Relaxed structures from a DFT study of these cases:
- tetrakis(dimethylamido)zirconium adsorbed on a full inhibitor layer of aniline (bound by aniline + OH* → C6H6N* + H2O; 2.3 per nm²) on hydroxylated monoclinic ZrO2(-111), with 4.5 bridging OH per nm²
- the reaction O-H* + Zr(NMe2)4 → O-Zr(NMe2)3* + HNMe2 (Zr(NMe2)4 = tetrakis(dimethylamido)zirconium) at a full inhibitor layer of aniline (bound by aniline + OH* → C6H6N* + H2O; 2.3 per nm²) on hydroxylated monoclinic ZrO2(-111), with 4.5 bridging OH per nm²
- the reaction [C6H6N]* + Zr(NMe2)4 → NMe2* + [C6H6N]Zr(NMe2)3* (Zr(NMe2)4 = tetrakis(dimethylamido)zirconium) at a full inhibitor layer of aniline (bound by aniline + OH* → C6H6N* + H2O; 2.3 per nm²) on hydroxylated monoclinic ZrO2(-111), with 4.5 bridging OH per nm²
- the reaction Zr(NMe2)4 → Zr(NMe2)3* + NMe2* (Zr(NMe2)4 = tetrakis(dimethylamido)zirconium) at a full inhibitor layer of aniline (bound by aniline + OH* → C6H6N* + H2O; 2.3 per nm²) on hydroxylated monoclinic ZrO2(-111), with 4.5 bridging OH per nm²
- tetrakis(dimethylamido)zirconium adsorbed on a full inhibitor layer of aniline (bound by aniline + OH* → C6H6N* + H2O; 2.3 per nm²), less one molecule per cell, on hydroxylated monoclinic ZrO2(-111), with 4.5 bridging OH per nm²
- the reaction O-H* + Zr(NMe2)4 → O-Zr(NMe2)3* + HNMe2 (Zr(NMe2)4 = tetrakis(dimethylamido)zirconium) at a full inhibitor layer of aniline (bound by aniline + OH* → C6H6N* + H2O; 2.3 per nm²), less one molecule per cell, on hydroxylated monoclinic ZrO2(-111), with 4.5 bridging OH per nm²
- the reaction Zr(NMe2)4 → Zr(NMe2)3* + NMe2* (Zr(NMe2)4 = tetrakis(dimethylamido)zirconium) at a full inhibitor layer of aniline (bound by aniline + OH* → C6H6N* + H2O; 2.3 per nm²), less one molecule per cell, on hydroxylated monoclinic ZrO2(-111), with 4.5 bridging OH per nm²
- the reaction [C6H5N]H* + Zr(NMe2)4 → [C6H5N]Zr(NMe2)3* + HNMe2 (Zr(NMe2)4 = tetrakis(dimethylamido)zirconium) at a full inhibitor layer of aniline (bound by aniline + OH* → C6H6N* + H2O; 2.3 per nm²), less one molecule per cell, on hydroxylated monoclinic ZrO2(-111), with 4.5 bridging OH per nm²

They can include metastable forms and reference structures, such as a clean host or a free molecule. Learned potentials proposed many of the starting structures, and made any amorphous part.

A slab (C26H51N7O75Zr37), relaxed in r2SCAN+rVV10 with the first 45 atoms held:
196
Lattice="11.9703 0 0 -4.9808 11.1149 0 0 0 32.5" pbc="T T F"
H 0.136 2.003 6.001
H 6.455 5.707 6.001
H 0.808 9.414 6
H 7.439 2.711 6.131
H 1.79 6.416 6.131
H -3.862 10.115 6.135
O -0.314 2.757 6.399
O 6.005 6.461 6.4
O 0.357 10.167 6.4
O 7.946 3.331 6.665
O 2.297 7.037 6.664
O -3.355 10.739 6.665
O 10.665 0.424 7.316
O 5.014 4.129 7.315
O -0.636 7.834 7.316
O 4.149 0.677 7.63
O 8.146 0.699 7.563
Zr 9.684 2.355 7.648
O -1.501 4.382 7.631
O 2.496 4.404 7.561
Zr 4.033 6.059 7.648
O -3.155 8.109 7.562
O 4.819 8.087 7.63
Zr -1.617 9.764 7.648
Zr 3.741 2.632 8.046
Zr -1.91 6.337 8.046
Zr 4.411 10.042 8.046
Zr 6.226 0.108 8.101
Zr 0.575 3.813 8.1
Zr 6.894 7.518 8.101
O 1.751 2.014 8.175
O 8.07 5.719 8.178
O 2.42 9.424 8.178
Zr 0.501 0.4 8.405
Zr 6.821 4.106 8.405
Zr 1.17 7.811 8.405
O 5.89 2.14 8.743
O 0.24 5.845 8.743
O 6.559 9.55 8.743
O -0.659 2.231 9.026
O 5.661 5.936 9.027
O 0.01 9.641 9.027
O 8.57 3.07 9.241
O 2.919 6.775 9.241
O -2.731 10.48 9.241
O 3.788 3.006 9.993
O -1.858 6.705 9.982
O 4.462 10.412 9.99
O 6.672 0.184 10.309
O 1.022 3.881 10.314
O 7.346 7.577 10.305
O 0.247 0.322 10.543
O 6.572 4.015 10.538
O 0.92 7.726 10.535
Zr -0.09 5.729 10.846
Zr 5.538 2.038 10.866
Zr 6.225 9.439 10.857
O 4.239 0.476 11.086
O -1.391 4.165 11.113
Zr 6.053 6.012 11.13
O 4.926 7.872 11.075
Zr 0.4 9.734 11.118
Zr -0.252 2.324 11.182
Zr 8.633 3.515 11.273
Zr 2.972 7.23 11.257
Zr -2.707 10.974 11.301
O 9.74 1.72 11.382
O 4.094 5.436 11.394
O -1.564 9.158 11.407
Zr 8.434 0.165 11.57
Zr 2.77 3.854 11.611
Zr -2.874 7.596 11.56
O 1.784 1.879 11.93
O 8.145 5.53 11.903
O 2.495 9.266 11.879
O 7.304 1.985 12.081
O 1.646 5.687 12.075
O -4.021 9.399 12.066
O -1.078 6.695 12.404
O 4.555 2.99 12.453
O 5.25 10.385 12.46
O 6.115 6.439 13.147
O 0.488 10.182 13.116
O -0.315 2.645 13.223
O 3.303 7.307 13.456
O -2.42 10.996 13.499
O 8.965 3.523 13.584
O 8.156 0.067 13.69
O 2.459 3.775 13.73
O -3.176 7.49 13.652
Zr 7.881 5.419 14.017
Zr 2.221 9.168 13.997
Zr 1.422 1.811 14.192
Zr -1.086 7.051 14.339
O 0.936 7.631 14.323
O 5.708 1.457 14.399
Zr 7.678 2.018 14.37
Zr 4.532 3.273 14.441
O 6.588 3.843 14.411
Zr 2.075 5.782 14.402
Zr -3.611 9.407 14.437
Zr 5.237 10.656 14.433
O 0.238 0.113 14.577
O 0.1 5.251 14.593
O 6.386 8.84 14.562
Zr -0.608 11.002 14.584
Zr 5.069 7.219 14.653
Zr -1.154 3.636 14.875
O 4.142 5.304 14.954
O -2.31 5.532 15.017
O -1.463 9.069 14.968
O 3.319 1.703 15.15
O 3.986 9.107 15.11
O 9.629 1.461 15.386
O 6.746 6.253 15.644
O 1.143 10.167 15.644
O 0.457 2.716 15.675
H 7.186 6.765 16.334
H 0.18 7.983 16.449
H 1.028 9.557 16.388
H 7.17 0.687 16.513
H 8.105 4.139 16.494
N 2.242 6.272 16.532
N 7.271 1.702 16.641
N -3.542 8.912 16.572
H 6.228 4.205 16.767
H -2.547 8.874 16.767
H 3.007 5.697 16.867
H 5.749 8.772 16.992
H 3 10.189 16.983
H -4.856 11.097 16.957
H -0.88 5.673 17.146
N 10.09 3.815 17.173
H 8.876 5.558 17.168
C 6.083 2.098 17.275
C 5.66 3.437 17.27
C 8.777 4.481 17.283
H 0.084 2.275 17.446
C 0.56 7.786 17.442
H 0.149 4.307 17.554
C 1.622 6.871 17.599
C 7.764 8.322 17.627
Zr 9.355 1.73 17.656
C -0.852 4.72 17.686
C 6.358 8.229 17.707
C 0.428 0.378 17.922
H 1.514 0.53 17.891
H 3.774 8.939 17.892
H 5.601 0.13 18.002
C 5.282 1.166 17.96
C 4.535 3.822 17.992
H 4.301 4.879 18.025
C 3.355 9.945 17.979
N -0.266 1.644 18.179
H 8.266 4.295 18.231
H -0.786 9.182 18.342
C 0.002 8.456 18.524
N 4.314 10.92 18.456
C 4.146 1.562 18.65
C 3.767 2.901 18.683
H -0.986 4.981 18.743
H 4.665 7.399 18.72
C 5.747 7.471 18.701
C 8.49 7.717 18.68
H -2.398 7.78 18.67
H 2.491 9.866 18.66
H -4.793 10.766 18.693
C 2.024 6.619 18.931
H 2.81 5.893 19.113
H 3.57 0.819 19.191
H 2.904 3.227 19.25
C 0.118 2.165 19.497
H 1.208 2.211 19.59
N 8.68 2.357 19.552
H -0.293 3.158 19.656
C 6.485 6.841 19.694
C 7.867 7.006 19.689
H 5.559 9.744 19.726
H 7.39 0.696 19.764
H 9.701 4.185 19.836
C 0.439 8.217 19.821
C 4.799 10.531 19.767
C 1.448 7.273 20.007
H 10.188 0.277 20.295
H -0.259 1.507 20.278
C 7.659 1.618 20.276
C 8.965 3.548 20.321
H 6.742 2.219 20.378
H 3.972 10.136 20.376
H 8.061 4.155 20.49
H 5.994 6.258 20.463
H 8.475 6.555 20.466
H 0.005 8.743 20.661
H 1.799 7.05 21.008
H 7.992 1.363 21.294
H 9.358 3.282 21.315

A slab (C26H51N7O75Zr37), relaxed in r2SCAN+rVV10 with the first 45 atoms held:
196
Lattice="11.9703 0 0 -4.9808 11.1149 0 0 0 32.5" pbc="T T F"
H 0.136 2.003 6.001
H 6.455 5.707 6.001
H 0.808 9.414 6
H 7.439 2.711 6.131
H 1.79 6.416 6.131
H -3.862 10.115 6.135
O -0.314 2.757 6.399
O 6.005 6.461 6.4
O 0.357 10.167 6.4
O 7.946 3.331 6.665
O 2.297 7.037 6.664
O -3.355 10.739 6.665
O 10.665 0.424 7.316
O 5.014 4.129 7.315
O -0.636 7.834 7.316
O 4.149 0.677 7.63
O 8.146 0.699 7.563
Zr 9.684 2.355 7.648
O -1.501 4.382 7.631
O 2.496 4.404 7.561
Zr 4.033 6.059 7.648
O -3.155 8.109 7.562
O 4.819 8.087 7.63
Zr -1.617 9.764 7.648
Zr 3.741 2.632 8.046
Zr -1.91 6.337 8.046
Zr 4.411 10.042 8.046
Zr 6.226 0.108 8.101
Zr 0.575 3.813 8.1
Zr 6.894 7.518 8.101
O 1.751 2.014 8.175
O 8.07 5.719 8.178
O 2.42 9.424 8.178
Zr 0.501 0.4 8.405
Zr 6.821 4.106 8.405
Zr 1.17 7.811 8.405
O 5.89 2.14 8.743
O 0.24 5.845 8.743
O 6.559 9.55 8.743
O -0.659 2.231 9.026
O 5.661 5.936 9.027
O 0.01 9.641 9.027
O 8.57 3.07 9.241
O 2.919 6.775 9.241
O -2.731 10.48 9.241
O 3.788 3.006 9.993
O -1.858 6.705 9.982
O 4.463 10.412 9.99
O 6.672 0.184 10.309
O 1.023 3.881 10.314
O 7.346 7.577 10.305
O 0.247 0.322 10.543
O 6.572 4.015 10.539
O 0.921 7.727 10.535
Zr -0.09 5.729 10.846
Zr 5.538 2.038 10.866
Zr 6.225 9.439 10.857
O 4.239 0.476 11.086
O -1.391 4.166 11.112
Zr 6.053 6.013 11.131
O 4.926 7.873 11.075
Zr 0.401 9.734 11.119
Zr -0.252 2.325 11.183
Zr 8.634 3.516 11.273
Zr 2.972 7.23 11.258
Zr -2.707 10.974 11.301
O 9.74 1.72 11.383
O 4.094 5.436 11.394
O -1.563 9.158 11.407
Zr 8.434 0.165 11.571
Zr 2.77 3.854 11.611
Zr -2.874 7.596 11.56
O 1.785 1.879 11.93
O 8.144 5.531 11.902
O 2.495 9.266 11.88
O 7.304 1.985 12.081
O 1.646 5.687 12.075
O -4.02 9.399 12.066
O -1.077 6.696 12.403
O 4.555 2.991 12.453
O 5.25 10.384 12.461
O 6.115 6.44 13.147
O 0.488 10.181 13.116
O -0.315 2.646 13.222
O 3.303 7.308 13.456
O -2.42 10.996 13.498
O 8.964 3.525 13.581
O 8.157 0.067 13.691
O 2.459 3.775 13.73
O -3.175 7.49 13.652
Zr 7.88 5.42 14.016
Zr 2.221 9.168 13.998
Zr 1.422 1.812 14.192
Zr -1.085 7.05 14.338
O 0.937 7.631 14.324
O 5.707 1.457 14.398
Zr 7.678 2.019 14.368
Zr 4.532 3.273 14.441
O 6.588 3.843 14.412
Zr 2.076 5.782 14.403
Zr -3.61 9.406 14.439
Zr 5.238 10.657 14.433
O 0.237 0.114 14.575
O 0.1 5.252 14.595
O 6.386 8.841 14.564
Zr -0.608 11.002 14.584
Zr 5.069 7.22 14.654
Zr -1.157 3.636 14.876
O 4.144 5.304 14.952
O -2.309 5.53 15.013
O -1.462 9.069 14.967
O 3.986 9.108 15.112
O 3.319 1.703 15.15
O 9.631 1.467 15.384
O 6.745 6.254 15.644
O 1.143 10.169 15.645
O 0.457 2.717 15.673
H 7.186 6.767 16.335
H 0.189 7.985 16.448
H 1.028 9.557 16.388
H 7.167 0.687 16.508
H 8.103 4.137 16.513
N 2.247 6.271 16.532
N 7.27 1.702 16.637
N -3.539 8.91 16.573
H 6.23 4.207 16.764
H -2.544 8.874 16.766
H 3.012 5.693 16.867
H 5.752 8.771 16.997
H 2.984 10.194 17
H -4.854 11.088 16.958
H 8.888 5.566 17.148
H -0.865 5.67 17.146
N 10.093 3.818 17.175
C 6.087 2.101 17.277
C 5.666 3.441 17.275
C 8.784 4.492 17.288
H 0.07 2.276 17.429
C 0.567 7.787 17.442
H 0.155 4.3 17.564
C 1.627 6.869 17.599
C 7.768 8.324 17.63
Zr 9.353 1.733 17.657
C -0.845 4.719 17.689
C 6.362 8.231 17.713
C 0.442 0.387 17.91
H 1.524 0.559 17.857
H 3.784 8.941 17.882
H 5.605 0.134 18.006
C 5.289 1.171 17.969
C 4.554 3.831 18.012
H 4.324 4.888 18.049
C 3.36 9.944 17.987
N -0.269 1.644 18.167
H 8.284 4.33 18.244
H -0.778 9.184 18.343
C 0.008 8.455 18.524
N 4.319 10.922 18.454
C 4.165 1.571 18.675
C 3.794 2.913 18.717
H -0.983 4.984 18.745
H 4.671 7.407 18.735
C 5.753 7.478 18.712
C 8.496 7.723 18.685
H -2.392 7.786 18.672
H 2.509 9.852 18.683
H -4.75 10.78 18.695
C 2.026 6.613 18.932
H 2.809 5.884 19.113
H 3.591 0.831 19.223
H 2.945 3.242 19.301
C 0.121 2.178 19.478
H 1.204 2.319 19.529
N 8.676 2.362 19.552
H -0.37 3.126 19.674
C 6.493 6.854 19.707
C 7.876 7.017 19.698
H 5.589 9.765 19.718
H 7.397 0.692 19.767
H 9.689 4.194 19.841
C 0.441 8.212 19.821
C 4.818 10.542 19.762
C 1.447 7.265 20.008
H 10.199 0.295 20.285
H -0.166 1.474 20.259
C 7.661 1.615 20.278
C 8.956 3.552 20.323
H 6.741 2.21 20.384
H 4.001 10.138 20.378
H 8.05 4.156 20.494
H 6.003 6.275 20.481
H 8.484 6.57 20.476
H 0.006 8.737 20.662
H 1.795 7.038 21.009
H 7.999 1.362 21.295
H 9.349 3.286 21.318

A slab (C24H44N6O75Zr37), relaxed in r2SCAN+rVV10 with the first 45 atoms held:
186
Lattice="11.9703 0 0 -4.9808 11.1149 0 0 0 32.5" pbc="T T F"
H 0.136 2.003 6.001
H 6.455 5.707 6.001
H 0.808 9.414 6
H 7.439 2.711 6.131
H 1.79 6.416 6.131
H -3.862 10.115 6.135
O -0.314 2.757 6.399
O 6.005 6.461 6.4
O 0.357 10.167 6.4
O 7.946 3.331 6.665
O 2.297 7.037 6.664
O -3.355 10.739 6.665
O 10.665 0.424 7.316
O 5.014 4.129 7.315
O -0.636 7.834 7.316
O 4.149 0.677 7.63
O 8.146 0.699 7.563
Zr 9.684 2.355 7.648
O -1.501 4.382 7.631
O 2.496 4.404 7.561
Zr 4.033 6.059 7.648
O -3.155 8.109 7.562
O 4.819 8.087 7.63
Zr -1.617 9.764 7.648
Zr 3.741 2.632 8.046
Zr -1.91 6.337 8.046
Zr 4.411 10.042 8.046
Zr 6.226 0.108 8.101
Zr 0.575 3.813 8.1
Zr 6.894 7.518 8.101
O 1.751 2.014 8.175
O 8.07 5.719 8.178
O 2.42 9.424 8.178
Zr 0.501 0.4 8.405
Zr 6.821 4.106 8.405
Zr 1.17 7.811 8.405
O 5.89 2.14 8.743
O 0.24 5.845 8.743
O 6.559 9.55 8.743
O -0.659 2.231 9.026
O 5.661 5.936 9.027
O 0.01 9.641 9.027
O 8.57 3.07 9.241
O 2.919 6.775 9.241
O -2.731 10.48 9.241
O 3.791 3.004 9.992
O -1.853 6.727 9.981
O 4.468 10.423 9.998
O 6.681 0.188 10.318
O 1.029 3.884 10.307
O 7.343 7.59 10.306
O 0.245 0.317 10.548
O 6.573 4.015 10.542
O 0.919 7.727 10.538
Zr -0.091 5.734 10.846
Zr 5.539 2.032 10.859
Zr 6.213 9.448 10.887
O 4.238 0.476 11.082
O -1.396 4.174 11.051
Zr 6.052 6.022 11.122
O 4.918 7.869 11.06
Zr 0.409 9.741 11.117
Zr -0.249 2.324 11.161
Zr 8.641 3.545 11.262
Zr 2.97 7.228 11.257
Zr -2.706 10.965 11.305
O 9.747 1.73 11.413
O 4.091 5.434 11.395
O -1.556 9.155 11.418
Zr 8.475 0.143 11.606
Zr 2.768 3.853 11.608
Zr -2.879 7.596 11.562
O 1.791 1.871 11.918
O 8.13 5.568 11.879
O 2.495 9.266 11.881
O 7.31 1.979 12.088
O 1.636 5.683 12.08
O -4.019 9.393 12.087
O 4.557 2.993 12.447
O -1.101 6.658 12.427
O 5.238 10.339 12.511
O 6.122 6.471 13.143
O 0.497 10.203 13.111
O -0.272 2.744 13.172
O 3.293 7.293 13.438
O 8.945 3.627 13.479
O -2.426 10.993 13.507
O 8.163 0.058 13.748
O 2.458 3.781 13.729
O -3.179 7.485 13.678
Zr 7.882 5.452 14.016
Zr 2.221 9.164 13.994
Zr 1.418 1.809 14.179
Zr 7.658 2.078 14.244
O 0.921 7.637 14.316
O 5.701 1.475 14.385
Zr 4.519 3.279 14.432
O 6.584 3.873 14.414
Zr 2.067 5.791 14.393
Zr -1.097 7.04 14.361
Zr -3.611 9.41 14.458
O 0.222 0.113 14.577
O 0.096 5.278 14.647
Zr 5.061 7.209 14.648
Zr 5.219 10.64 14.589
Zr -0.599 11.008 14.577
O 6.392 8.839 14.664
Zr -1.153 3.639 14.814
O 4.143 5.306 14.949
O -1.431 9.071 14.932
O 3.312 1.712 15.133
O -2.345 5.509 15.109
O 3.958 9.039 15.114
O 9.614 1.721 15.16
O 0.406 2.667 15.63
O 6.737 6.255 15.683
O 1.173 10.177 15.652
H 7.213 6.798 16.327
H 7.156 0.659 16.414
H 1.053 9.535 16.369
N 2.285 6.321 16.514
H 0.105 7.913 16.543
N 7.282 1.668 16.598
N -3.393 8.888 16.598
H -2.385 8.883 16.707
H 6.324 4.2 16.815
H 3.088 5.784 16.822
N 5.125 10.877 17.033
H 6.006 8.608 17.125
C 6.083 2.077 17.209
H -4.705 10.765 17.225
Zr 9.375 1.768 17.309
C 5.703 3.426 17.25
N 10.315 3.671 17.298
H 9.096 5.417 17.292
H -0.285 5.276 17.45
H 4.145 9.014 17.45
H 8.209 3.929 17.498
C 0.646 7.857 17.479
H -0.374 1.206 17.582
H 0.429 3.67 17.613
C 1.776 7.017 17.577
C 11.372 0.11 17.691
C 8.026 8.298 17.717
H 5.504 0.094 17.799
C 5.214 1.137 17.79
C 9.151 4.434 17.764
C 4.208 10.035 17.824
H 3.179 10.415 17.764
C 4.522 3.801 17.885
C -0.442 4.272 17.86
H 4.302 4.859 17.945
C 6.637 8.179 17.889
C 4.022 1.523 18.385
C 3.663 2.866 18.442
H -0.616 9.315 18.406
C 0.237 8.656 18.542
H -2.06 7.789 18.638
C -3.138 7.751 18.74
H 3.373 0.767 18.814
H 6.377 10.991 18.759
H 2.738 3.176 18.913
H -0.536 4.387 18.947
H 9.159 4.557 18.852
C 2.38 6.951 18.855
H 4.489 10.021 18.878
H 3.212 6.271 19.001
C 6.09 7.554 19.001
H 5.012 7.504 19.096
N 8.945 1.585 19.339
H 7.149 0.49 19.391
H 10.76 2.587 19.751
C 0.891 8.623 19.766
C 8.283 7.136 19.85
C 1.956 7.735 19.913
C 6.902 7.023 19.996
C 7.865 0.959 20.066
C 9.899 2.158 20.27
H 8.945 6.73 20.608
H 0.569 9.252 20.586
H 7.314 1.693 20.673
H 8.236 0.18 20.751
H 9.449 2.954 20.884
H 6.472 6.539 20.864
H 2.468 7.657 20.866
H 10.286 1.394 20.962

A slab (C26H51N7O75Zr37), relaxed in r2SCAN+rVV10 with the first 45 atoms held:
196
Lattice="11.9703 0 0 -4.9808 11.1149 0 0 0 32.5" pbc="T T F"
H 0.136 2.003 6.001
H 6.455 5.707 6.001
H 0.808 9.414 6
H 7.439 2.711 6.131
H 1.79 6.416 6.131
H -3.862 10.115 6.135
O -0.314 2.757 6.399
O 6.005 6.461 6.4
O 0.357 10.167 6.4
O 7.946 3.331 6.665
O 2.297 7.037 6.664
O -3.355 10.739 6.665
O 10.665 0.424 7.316
O 5.014 4.129 7.315
O -0.636 7.834 7.316
O 4.149 0.677 7.63
O 8.146 0.699 7.563
Zr 9.684 2.355 7.648
O -1.501 4.382 7.631
O 2.496 4.404 7.561
Zr 4.033 6.059 7.648
O -3.155 8.109 7.562
O 4.819 8.087 7.63
Zr -1.617 9.764 7.648
Zr 3.741 2.632 8.046
Zr -1.91 6.337 8.046
Zr 4.411 10.042 8.046
Zr 6.226 0.108 8.101
Zr 0.575 3.813 8.1
Zr 6.894 7.518 8.101
O 1.751 2.014 8.175
O 8.07 5.719 8.178
O 2.42 9.424 8.178
Zr 0.501 0.4 8.405
Zr 6.821 4.106 8.405
Zr 1.17 7.811 8.405
O 5.89 2.14 8.743
O 0.24 5.845 8.743
O 6.559 9.55 8.743
O -0.659 2.231 9.026
O 5.661 5.936 9.027
O 0.01 9.641 9.027
O 8.57 3.07 9.241
O 2.919 6.775 9.241
O -2.731 10.48 9.241
O 3.799 3.008 10.001
O -1.849 6.736 9.981
O 4.474 10.431 9.975
O 6.676 0.208 10.326
O 1.033 3.882 10.304
O 7.355 7.606 10.307
O 0.246 0.315 10.543
O 6.569 4.016 10.542
O 0.903 7.716 10.543
Zr 6.227 9.439 10.841
Zr 5.547 2.042 10.864
Zr -0.089 5.733 10.853
O -1.408 4.174 11.013
O 4.915 7.86 11.02
O 4.247 0.476 11.051
Zr 6.051 6.029 11.121
Zr -0.265 2.329 11.163
Zr 0.395 9.744 11.173
Zr 8.637 3.559 11.258
Zr 2.966 7.222 11.257
Zr -2.68 10.995 11.289
O 9.737 1.73 11.42
O 4.107 5.414 11.421
O -1.558 9.167 11.455
Zr 8.428 0.154 11.569
Zr 2.765 3.845 11.609
Zr -2.863 7.582 11.568
O 2.47 9.255 11.83
O 1.788 1.877 11.901
O 8.124 5.579 11.874
O 7.298 2.009 12.128
O 1.643 5.661 12.076
O -3.981 9.427 12.089
O -1.11 6.636 12.439
O 5.168 10.265 12.407
O 4.56 2.921 12.499
O -0.225 2.864 13.148
O 6.157 6.538 13.123
O 0.461 10.185 13.191
O 8.935 3.676 13.447
O 3.286 7.288 13.428
O 2.697 0.023 13.58
O 8.063 0.016 13.661
O 2.486 3.752 13.741
O -3.173 7.505 13.674
Zr 7.882 5.49 14.027
Zr 2.227 9.133 13.964
O 0.204 0.171 14.089
Zr 1.403 1.843 14.141
Zr 7.751 2.089 14.267
O 0.892 7.581 14.29
Zr -3.564 9.538 14.283
O 6.577 3.911 14.417
Zr 2.028 5.763 14.4
Zr -1.099 7.032 14.394
Zr 5.223 10.655 14.357
Zr 4.553 3.323 14.453
Zr 5.09 7.278 14.621
O 6.498 8.877 14.625
O 5.765 1.52 14.737
O 9.758 1.521 14.672
O 0.078 5.199 14.675
Zr -1.277 3.557 14.806
O 4.157 5.345 14.935
Zr -0.538 10.976 14.851
O -2.346 5.516 15.126
O -1.592 9.037 15.052
O 4.011 9.061 15.056
O 3.243 1.831 15.458
O 1.263 9.962 15.619
O 0.312 2.55 15.658
O 6.727 6.376 15.706
H 11.164 0.792 16.371
N 8.887 3.016 16.393
H 6.571 5.692 16.369
H 1.153 9.374 16.374
N 2.191 6.233 16.518
H 9.151 2.052 16.577
N -3.543 10.527 16.581
H -0.478 6.095 16.733
H 5.208 3.251 16.751
H 3.154 6.147 16.823
H -2.869 9.83 16.897
C 6.058 10.981 16.927
H 5.848 1.538 17.13
H 8.621 5.607 17.097
C 7.191 10.168 17.124
N -0.598 11.098 17.184
H 8.938 0.142 17.274
H 4.564 4.827 17.277
H -0.073 1.9 17.538
H 0.915 4.087 17.509
C 4.824 10.635 17.47
Zr 2.646 1.417 17.617
C 8.428 3.533 17.613
C 4.793 3.805 17.602
C 0.015 6.575 17.571
C 1.422 6.664 17.571
H -1.482 9.206 17.64
H 1.475 11.093 17.639
C 5.595 0.655 17.705
H 0.252 9.238 17.787
C 8.309 4.911 17.863
C 7.005 8.978 17.851
C -0.651 9.846 17.928
H 7.848 8.303 17.969
N 3.651 3.137 18.175
H -0.735 3.954 18.17
C 4.67 9.486 18.227
C 0.315 3.678 18.318
H 5.623 3.855 18.319
N 0.447 2.206 18.358
C 5.773 8.653 18.399
H 8.19 1.597 18.534
H 3.703 9.234 18.641
C 8.097 2.668 18.677
H -1.801 6.745 18.677
C -0.727 6.886 18.702
H 5.475 0.933 18.755
C 2.02 7.145 18.758
H 3.103 7.207 18.794
H 5.674 7.729 18.962
H -0.708 10.033 19.001
C 7.853 5.38 19.091
H 2.874 4.844 19.157
H 0.638 4.109 19.264
H 7.782 6.451 19.253
H -3.694 10.394 19.337
C 3.286 3.856 19.391
H 11.604 0.626 19.504
N 2.815 0.722 19.599
C -0.227 1.702 19.564
H 10.763 2.177 19.679
C 7.658 3.143 19.902
C -0.116 7.34 19.864
C 1.271 7.474 19.875
H 2.545 3.302 19.966
H 4.167 4.01 20.031
C 7.519 4.511 20.123
C -2.95 10.709 20.067
H 4.448 1.847 20.318
H -2.319 9.831 20.283
H 0.387 1.933 20.436
C 3.792 1.034 20.622
H 7.418 2.436 20.69
H -0.704 7.58 20.741
H 1.777 7.824 20.769
H 4.424 0.162 20.859
H -3.485 10.949 20.998
H 7.176 4.888 21.078
H 3.3 1.324 21.565
